DFT results

[scalar-relativistic CCSD(T)] neutral Ti atom interacting with a neutral Te atom in vacuum, lowest-energy spin-unrestricted solution found (remark: unlike r2SCAN's): number of excess majority-spin electrons at a distance of 1.1 Å = 0.00, number of excess majority-spin electrons at a distance of 1.8 Å = 0.00
[PBE0-D3(BJ)//ωB97X-D3(BJ)] gas-phase dissociative electron attachment e⁻ + Ta(NtBu)(NEtMe)3 → Ta(NtBu)(NEtMe)2 + NEtMe⁻ (remark: not checked against measurements): thermodynamic threshold (T = 0 K) = 3.39 eV
[rev-vdW-DF2] tungsten ad-atom on a single freestanding sheet of 2H-phase MoSe2 (remark: the same atoms are lower as another defect; such values missed their lab check): ε(1-/0) − E_v = 1.29 eV, E_c − ε(1-/0) = 0.21 eV, Fermi-level position of the 0/-1 charge-state transition, with the vacuum level as zero = -4.25 eV
[LAK] F_O in an amorphous-Al2O3 stack between TaN(001) electrodes carrying 4.8×10¹⁴ additional O per cm², amorphous Al2O3 region, 8.9 Å away from the last atomic plane of the electrode at interface 1, bonded to 3×Al, 8.0×10¹³ cm⁻² (remark: one site in one model): q at E_F of the electrode = 1 e, defect-to-electrode electron transfer (Bader charge analysis) = 0.40, fluorine Bader charge = -0.95 e
[B3LYP-D4/C-PCM] Ge(OH)3-OH(aq), reactant, before attack at the bond written as a dash: Ge–O(leaving group) distance = 1.774 angstrom
[LAK on r²SCAN geometries] amorphous mixed oxide of indium, gallium and zinc in the atomic proportions 3:1:1, O atom (bonded to 1 In and 2 Ga; 2.95 Å from the defect) at an O vacancy (charge 0; the missing O was bonded to 2 In, 1 Ga and 1 Zn; nearest metals In at 1.4 Å, Ga at 1.7 Å, Zn at 2.5 Å, In at 2.5 Å and In at 3.7 Å) (remark: such values missed their lab check; a learned potential made the glass): ¹⁷O quadrupolar coupling constant C_Q = 4.84 MHz
[r²SCAN] amorphous mixed oxide of indium, gallium and zinc in the atomic proportions 1:3:6, hydroxyl's H at interstitial H (charge +1) (remark: such values missed their lab check, which had only other elements; a learned potential made the glass; some sites aren't minima in HSE06; some sites include a lasting rearrangement of the glass): ²H quadrupole coupling e²qQ/h (C_Q), average magnitude over 15 sites = 0.230 MHz, min abs(C_Q) for ²H over 15 sites = 0.138 MHz, largest absolute ²H quadrupole coupling constant C_Q among 15 sites = 0.306 MHz, 1σ scatter of absolute ²H C_Q values over 15 sites = 0.059 MHz, ²H C_Q magnitude (mean of the 3 sites on O bonded to 1 Ga and 1 Zn) = 0.257 MHz, ²H C_Q magnitude (mean of the 3 sites on O bonded to 1 In and 2 Zn) = 0.211 MHz
[HSE06 (relaxed in HSE06)] H at an interstitial site in amorphous Ga-Zn oxide (Ga:Zn = 1:5 at. ratio), mean across sites (remark: a learned potential made the glass; not checked against measurements; some of its traps are shallow in r2SCAN, and may ionise in a larger cell): relative energy of OH beside two trapped electrons with respect to the hydride (q = -1) = -0.06 eV
[ωB97X-D3(BJ)] gas-phase reaction Al(CH3)2Cl + CH3OH → Al(CH3O)(CH3)Cl + CH4: activation entropy at 298 K and 1 bar relative to the separated reactants on the singlet surface = -166.6 J/(mol K), ZPE correction to the singlet barrier height measured from the isolated reactants = -2.9 kJ mol⁻¹
[rev-vdW-DF2] pristine anatase TiO2(101), ordered monolayer of the carboxylic acid C19H38O2 (R-COOH → RCOO* + H*, R = octadecyl, H* on a surface anion), 3.45 molecules per square nanometre, with 2 in the computational cell (remark: not checked against measurements): per-molecule reaction energy ΔE_r (from the uncoated surface and gaseous reactant, ΔE_r < 0 favorable) = -2.71 eV, area-normalised energy of reaction between the uncoated substrate and the vapour (negative when exothermic) = -9.3 eV/nm²
[r²SCAN ΔSCF on r²SCAN+rVV10 geometries] clean NiAl(110), surface Ni atom (bonded to 6 Al and 4 Ni, and to Cl of the adsorbate; 0.2 Å below the adsorbate-free surface's top heavy atom; one of 2 alike) beside reacted MoOCl4 (split into Cl3MoO (on Al and Ni) and Cl (on Al and Ni)), surface coverage 1.08 nm⁻² (remark: its lab check passed, but had no case like this; other products may be lower): Ni 2p3/2 BE (vs. E_F, one-point calibration to experiment) = 852.44 eV, Ni 2p3/2 core-level shift with respect to the substrate line = -0.44 eV, Ni 2p3/2 core-level shift excluding final-state screening, relative to the same line of the substrate = -0.53 eV, screening component of the substrate-referenced nickel 2p3/2 binding-energy shift = 0.09 eV
[DFT-LDA] wurtzite AlN with Gd on 16.7% of the cation sites, (0001) film at +2% biaxial strain, one quasi-random Al40Gd8N48 cell (remark: not checked against measurements): longitudinal acoustic velocity along c (open circuit) = 8.13 km/s